Formula, Symmetry, System, Functional, Remark, Result
amorphous phase of In-Ga-Zn-O with 1:3:6 cation stoichiometry, -, "O atom (neighbours Ga at 1.83 Å (which has 4 O), Ga at 1.84 Å (4 O), Zn at 1.99 Å (4 O)), melt-quench model no. 7, without defects", DFT-r2SCAN, not checked against measurements; a learned potential made the glass, "ΔEB(O 1s, initial state) with respect to the pristine-film O average -0.09 eV"
interstitial titanium close to the interface of SiO2 with the (001) face of silicon (model 2), -, "1.0 Å into the Si from interface 1, bonded to 3 O + 1 Si at charge +2, bonded to 3 O + 1 Si at charge -1, Fermi level at the VBM of Si, against hcp Ti", DFT-HSE06, one site in one model; a hybrid's energy for a metal is a doubtful reference; not checked against measurements, formation energy (q = +1) -0.92 eV; formation energy (q = 0) 0.01 eV; formation energy (q = -1) 0.75 eV
amorphous SiO2 with an areal fluorine density of 4.1 atoms/nm², -, "etch step (*O)SiF3 + H2O(g) → *OH + SiF3(OH)(g) (H2O breaking the last Si-O back bond; once the site has reacted with 2 HF), at the Si atom initially coordinated to three F at 1.56, 1.57 and 1.57 Å and one O at 1.60 Å, breaking the 1.60 Å bond, 1.45 nm² supercell", r²SCAN+rVV10, "one patch of a glass that a learned potential made; one site of one small amorphous model; the surface is metastable, as it has a lower form", length of the newly formed O–H bond in the product 0.97 Å
"GaMe3 adsorbed on bare WC(0001), ending in W", -, "coverage 1.14 per nm², reacted: split into GaC2H4 (on W), CH3 (on W) and 2 × H (on W), 1 Ga-C and 2 C-H bonds opened", r²SCAN+rVV10, this method missed its lab check; other products may be lower, "ΔE_ads, reactive, from the gas phase (exothermic < 0) -4.36 eV"
clean CoSi2(111) with the surface stacking sequence Si/Co/Si, -, "surface Co atom (bonded to 7 Si, and to Ta of the adsorbate; 0.4 Å below the adsorbate-free surface's top heavy atom) beside intact adsorbed TaF5, adsorbed at an areal density of 0.91/nm²", PBEsol ΔSCF on r²SCAN+rVV10 geometries, "its lab check passed, but had no case like this; partly dissociated, with a bond stretched by over 18%", XPS chemical shift of Co 2p3/2 from the substrate component 0.34 eV
perovskite SrZrO3 with 1 Ga for Zr and 1 Ta for Zr in 8 formula units, -, "lowest arrangement found, stress-free, space group P-1", DFT-PBEsol, not checked against measurements, calculated Eg 3.35 eV
4H-carborundum, -, "substitutional hydrogen impurity at the carbon site (HC), 4H polytype, H displaced from the quasi-cubic C site, q = -1, defect density 1e20 cm^-3, without phonon-carrier scattering", PBEsol (partly with r²SCAN force constants) + T-matrix and Boltzmann transport, "the same calculation in r2SCAN missed its lab check on dopants that give free carriers; from a small supercell, whose images affect the defect strongly; rough, as a distortion around the defect is nearly unstable", average defect scattering rate of 2 THz phonons from mass contrast alone 0.012 ns⁻¹; average defect scattering rate of 3 THz phonons from mass contrast alone 0.059 ns⁻¹; average defect scattering rate of 4 THz phonons from mass contrast alone 0.18 ns⁻¹; average defect scattering rate of 6 THz phonons from mass contrast alone 0.92 ns⁻¹; average defect scattering rate of 8 THz phonons from mass contrast alone 3.4 ns⁻¹; average defect scattering rate of 12 THz phonons from mass contrast alone 5.7 ns⁻¹
"fluorinated monoclinic HfO2(-111), with 18.3 F per nm²", -, "ligand transfer F* + HBr → Br* + HF, which hands Br to a top Hf atom (originally bonded to 5 F and 3 O), 1.31 nm² cell", ωB97M-V//r²SCAN+rVV10, "not checked against measurements; the starting site has a lower form; the surface is metastable, as it has a lower form", "energy of adsorption before the reaction step (negative if bound) -0.39 eV; ΔEr between separated reactants and separated products, surface in its lowest-lying structure found 0.42 eV"
adsorbate-free Ru(0001), -, "band of the antisymmetric N-C stretch of CH3 bonded to N (mixed with the rock of CH3 bonded to N; the 2nd highest in wavenumber of 3 such; one mode per cell) at the reacting site after the step Ti(NMe2)4 → Ti(NMe2)3* + NMe2*, 1.0 nm² per periodic cell", DFT-PBEsol, the product may have lower forms, mean internuclear distance r of the bonds taking part in the stretch 1.457 Å
In2O3 in the amorphous phase, -, "O atom (bonded to 3 In; 3.13 Å from the defect) at interstitial H (charge +1; as a hydroxyl; nearest metals In at 2.6 Å, In at 2.7 Å, In at 3.1 Å, In at 3.3 Å and In at 3.4 Å)", DFT-r2SCAN, "not checked against measurements; a learned potential made the glass; includes a lasting rearrangement of the glass; without the cell's charged background, about 0.2 eV higher per unit of positive charge; with the core hole its sign may differ", "ΔEB(O 1s, initial state) with respect to the pristine-film O average -0.33 eV; initial-state ΔBE(O 1s) vs. the same atom without the defect 0.04 eV"
ZnF2(110) surface, -, "reaction Zn(acnac)* + F* → Zn vacancy + ZnF(acnac)(g) (acnac = 4-iminopent-2-en-2-olate) at a top Zn atom (originally bonded to 5 F), 1.65 nm² slab cell", r²SCAN+rVV10, not checked against measurements, desorption energy of the etching product 4.05 eV
diamond cubic Si, Fd-3m, "Au on Si's site next to interstitial vanadium (V, which isn't a vacancy), charge +2, spin 1, about C2v symmetry, nucleus: Si with 3 Si at 2.35 to 2.39 Å, 1 V at 2.45 Å and 1 Au at 2.48 Å, 2.45 Å from the atom with the most spin, mean of 2 alike", DFT-HSE06, the isotropic part lacks core polarization, ²⁹Si principal hyperfine coupling constant (smallest in magnitude) 37.0 MHz; intermediate-magnitude principal value of the ²⁹Si hyperfine tensor 37.9 MHz; ²⁹Si A-tensor eigenvalue of greatest magnitude 64.1 MHz
gas-phase reaction Sn(OH)Cl3 + H2O → Sn(OH)2Cl2 + HCl, -, -, r²SCAN-D4//ωB97X-D3(BJ), the same calculation in ωB97M-V missed its lab check on activation energies; the saddle lies below the separated products, "ΔH‡ (298 K, singlet path, vs. separated reactants) 30.9 kJ/mol"
solid Sn3(Me)6S3, -, "molecular lattice, space group P43212, primitive-cell Z = 4", r²SCAN-D4//rev-vdW-DF2, "the same calculation in rev-vdW-DF2 missed its lab check on differences between like compounds; melting and decomposition are ignored; this method overstates metal-organics' vapor pressures, on average over tenfold", log10(p_vap/Pa) at 25 °C -0.6; log10(p_vap/Pa) at 75 °C 2.0; log10(p_vap/Pa) at 125 °C 3.9; log10(p_vap/Pa) at 175 °C 5.4; equilibrium sublimation temperature at p = 1 Torr 351 K
adsorbate-free RuAl(110), -, "ordered monolayer of the phosphonic acid C6H2F5O3P (R-PO(OH)2 → RPO3H* + ½ H2, R = pentafluorophenyl), 2.66 molecules/nm², 1 per cell", optB88-vdW on rev-vdW-DF2 geometries, this kind of calculation missed its lab check; r2SCAN+rVV10's magnetism here may be an artefact; such changes were mostly too negative; noisy by about 0.05 eV, work-function modification Δϕ due to the coating 0.09 eV
gas-phase protolysis TaH3Cp2 + PH3 → TaH3(PH2)Cp + CpH, -, -, transition-state theory with Eckart tunneling on ωB97M-V//ωB97X-D3(BJ), this method missed its lab check on rates, log10(k∞/k_coll) at 100 °C -37.6; log10(k∞/k_coll) at 200 °C -30.5; log10(k∞/k_coll) at 300 °C -25.8; log10(k∞/k_coll) at 400 °C -22.5
gaseous SiCl3(OAc), -, name: (acetato)trichlorosilane, binary-encounter-Bethe (BEB) theory on G0W0 levels//ωB97X-D3(BJ), not checked against measurements, Maxwellian electron-impact ionization rate coefficient at Te = 2 eV 2.2e-16 m³/s; Maxwellian electron-impact ionization rate coefficient at Te = 3 eV 2.5e-15 m³/s; Maxwellian electron-impact ionization rate coefficient at Te = 5 eV 2e-14 m³/s; Maxwellian electron-impact ionization rate coefficient at Te = 10 eV 1.2e-13 m³/s
Ni3Si, Pm-3m, interstitial Zn, PBEsol on r²SCAN geometries, not checked against measurements; it pushes an atom of Ni off its site, Zn defect formation energy (reference: elemental bulk Zn) 3.89 eV
"Si0.5Ge0.5(100) with all dimers as OH–Si–Ge–H, alternating in orientation along the row", -, "surface O atom (bonded to Si and Ge; 1.3 Å below the adsorbate-free surface's top heavy atom) beside reacted F2 (split into 2 × F (on Si)), adsorbed at an areal density of 0.82/nm²", r²SCAN on r²SCAN+rVV10 geometries, one random arrangement of the alloy; other products may be lower, "ground-state Bader charge of O -1.47 e; final-state partial charge on O from Bader analysis, including the charge of the core hole -0.88 e"
gas-phase ion-pair formation e⁻ + Hf(OMe)4(PMe3) → Hf(OMe)4⁻ + PMe3⁺ + e⁻, -, -, r²SCAN-D4//ωB97X-D3(BJ), not checked against measurements, thermochemical threshold at 0 K 8.63 eV
Si2N2O glass, -, "one N2 molecule, at one cell's bottleneck, in a ring of 7 Si, 5 N and 2 O atoms, centred 1.54 Å from the nearest atom of the undisturbed glass, closest contact N to O 2.27 Å", r²SCAN+rVV10, "not checked against measurements; a learned potential made the glass; for the intact gas, which may also react with the glass", "ETS − E_gas for permeation (TS: highest point of the easiest path through the glass, gas: free-gas reference state) 4.39 eV; diffusion energy barrier ΔE_diff (top of the easiest pathway through the glass, with the lowest-energy site as zero) 3.81 eV; change in the permeation barrier due to zero-point motion 0.07 eV"
2H-WSe2, P63/mmc, "P on Se's site next to Re on W's site, 2H polytype, at the measured lattice, charge 0, Cs symmetry, local vibrational mode: the highest of 3", RPBE, -, harm. freq. 376 cm-1
InGaZnO4 in the amorphous phase, -, "O atom (bonded to 2 In and 1 Zn; 2.97 Å from the defect) at an O vacancy holding one H (charge -1; as H on metal; the missing O was bonded to 1 In, 2 Ga and 1 Zn; nearest metals Zn at 1.9 Å, Ga at 1.9 Å, In at 2.5 Å, Ga at 2.9 Å and Ga at 3.1 Å)", DFT-r2SCAN, "not checked against measurements; a learned potential made the glass; it may ionize in a larger cell; metals trap two of the electrons, and in HSE06 such forms are almost never as stable as charge +1; includes a lasting rearrangement of the glass; without the cell's charged background, about 0.2 eV higher per unit of positive charge; with the core hole its sign may differ", "ΔEB(O 1s, initial state) with respect to the pristine-film O average -0.57 eV; initial-state ΔBE(O 1s) vs. the same atom without the defect 0.06 eV"
gas-phase ion-pair formation e⁻ + WCl5(NHtBu) → WCl5⁻ + NHtBu⁺ (rearranged) + e⁻, -, -, PBE0-D3(BJ)//ωB97X-D3(BJ), not checked against measurements, thermochemical threshold at 0 K 3.81 eV